First-principles data

BaHBr (space group P4/nmm), element: H, temperature: 900, vacancies: 2 by PET-MAD, by classical dynamics => activation energy of H's diffusion with 2% of its sites empty, in dynamics under a universal potential 0.80 eV